{"compound": "fcc copper(110) slab", "system": "6.3 Å film", "method": "PBE", "remark": "doubtful", "near-Fermi-level density of states (DOS, window half-width ≈ 0.2 eV) [states/eV per atom]": 0.284}
{"compound": "Cu3Au-type TiPt3(111) slab", "system": "9.0 Å film", "method": "PBEsol", "near-Fermi-level density of states (DOS, window half-width ≈ 0.2 eV) [states/eV per atom]": 0.495}
{"compound": "VTaC2", "space_group": "R-3m", "method": "LDA", "near-Fermi-level density of states (DOS, window half-width ≈ 0.2 eV) [states/eV per atom]": 0.405, "Fermi velocity averaged over the Fermi surface [10⁵ m/s]": 4.966}
{"compound": "TiReSi(10-10) slab", "space_group": "P-62m", "system": "19.5 Å film", "method": "PBEsol", "near-Fermi-level density of states (DOS, window half-width ≈ 0.2 eV) [states/eV per atom]": 0.471}